Computed values

Task: estimate the r2SCAN meta-GGA result for cubic Cu3SbS4 in #215.
Answer: principal EFG component Vzz at the Cu site 2.81 ×10²¹ V/m², Cu quadrupolar asymmetry parameter ηQ 0.00, magnitude of the Cu quadrupole coupling constant 14.9 MHz, maximum copper nuclear quadrupole resonance (NQR) frequency 7.47 MHz, principal EFG component Vzz at the Sb site 0.00 ×10²¹ V/m² and principal EFG component Vzz at the S site 15.7 ×10²¹ V/m²

Q: What does r2SCAN meta-GGA give for monoclinic CsTlGe2F6 in #15?
A: The principal EFG component Vzz at the Cs site is -2.85 ×10²¹ V/m², the Cs quadrupolar asymmetry parameter ηQ is 0.58, the magnitude of the Cs quadrupole coupling constant is 0.236 MHz, the maximum cesium nuclear quadrupole resonance (NQR) frequency is 0.049 MHz, the principal EFG component Vzz at the Tl site is 3.60 ×10²¹ V/m² and the Tl quadrupolar asymmetry parameter ηQ is 0.07.

Q: What does r2SCAN+rVV10 give for triclinic C18H14BrN3O2S in #2?
A: The principal EFG component Vzz at the S site is 16.2 ×10²¹ V/m², the S quadrupolar asymmetry parameter ηQ is 0.72, the magnitude of the S quadrupole coupling constant is 27.1 MHz, the maximum sulfur nuclear quadrupole resonance (NQR) frequency is 14.7 MHz, the principal EFG component Vzz at the Br site is 71.9 ×10²¹ V/m² and the Br quadrupolar asymmetry parameter ηQ is 0.07.

Task: estimate the r2SCAN meta-GGA result for tetragonal Sr6Ca2Mg in #136.
Answer: principal EFG component Vzz at the Mg site 0.45 ×10²¹ V/m², Mg quadrupolar asymmetry parameter ηQ 0.86, magnitude of the Mg quadrupole coupling constant 2.14 MHz and maximum magnesium nuclear quadrupole resonance (NQR) frequency 0.580 MHz

Task: estimate the r2SCAN meta-GGA result for tetragonal Cu2PdSnSe4 in #121.
Answer: principal EFG component Vzz at the Cu site -1.39 ×10²¹ V/m², Cu quadrupolar asymmetry parameter ηQ 0.00, magnitude of the Cu quadrupole coupling constant 7.40 MHz, maximum copper nuclear quadrupole resonance (NQR) frequency 3.70 MHz, principal EFG component Vzz at the Sn site -3.00 ×10²¹ V/m² and Sn quadrupolar asymmetry parameter ηQ 0.00

Q: What does r2SCAN meta-GGA give for CuAu-ordered copper aluminum disulfide?
A: The principal EFG component Vzz at the Cu site is -1.88 ×10²¹ V/m², the Cu quadrupolar asymmetry parameter ηQ is 0.00, the magnitude of the Cu quadrupole coupling constant is 9.98 MHz, the maximum copper nuclear quadrupole resonance (NQR) frequency is 4.99 MHz, the principal EFG component Vzz at the Al site is 0.63 ×10²¹ V/m² and the Al quadrupolar asymmetry parameter ηQ is 0.00.

Task: estimate the r2SCAN meta-GGA result for tetragonal Sc2Ni3IrGe4 in #115.
Answer: principal EFG component Vzz at the Sc site 1.29 ×10²¹ V/m², Sc quadrupolar asymmetry parameter ηQ 0.01, magnitude of the Sc quadrupole coupling constant 6.88 MHz and maximum scandium nuclear quadrupole resonance (NQR) frequency 1.48 MHz

Q: What does r2SCAN meta-GGA give for cubic Cs2RbZnF6 in #225?
A: The principal EFG component Vzz at the Cs site is 0.00 ×10²¹ V/m², the principal EFG component Vzz at the Rb site is 0.00 ×10²¹ V/m², the principal EFG component Vzz at the Zn site is 0.00 ×10²¹ V/m², the principal EFG component Vzz at the F site is 11.8 ×10²¹ V/m² and the F quadrupolar asymmetry parameter ηQ is 0.00.

Q: What does r2SCAN meta-GGA give for hexagonal BaAg3Cd2 in #191?
A: The principal EFG component Vzz at the Cd site is -6.67 ×10²¹ V/m² and the Cd quadrupolar asymmetry parameter ηQ is 0.00.

Q: What does r2SCAN meta-GGA give for K2NaRhH6 in P-3m1?
A: The principal EFG component Vzz at the K site is 3.13 ×10²¹ V/m², the K quadrupolar asymmetry parameter ηQ is 0.00, the magnitude of the K quadrupole coupling constant is 4.57 MHz, the maximum potassium nuclear quadrupole resonance (NQR) frequency is 2.28 MHz, the principal EFG component Vzz at the Na site is -3.46 ×10²¹ V/m² and the Na quadrupolar asymmetry parameter ηQ is 0.00.

Q: What does r2SCAN meta-GGA give for orthorhombic Fe8RhS8 in #69?
A: The principal EFG component Vzz at the Fe site is 2.79 ×10²¹ V/m², the Fe quadrupolar asymmetry parameter ηQ is 0.95, the principal EFG component Vzz at the Rh site is 3.25 ×10²¹ V/m² and the Rh quadrupolar asymmetry parameter ηQ is 0.37.

Task: estimate the r2SCAN meta-GGA result for monoclinic CeTeO5 in #15.
Answer: principal EFG component Vzz at the Ce site -11.8 ×10²¹ V/m², Ce quadrupolar asymmetry parameter ηQ 0.22, principal EFG component Vzz at the Te site 20.3 ×10²¹ V/m² and Te quadrupolar asymmetry parameter ηQ 0.39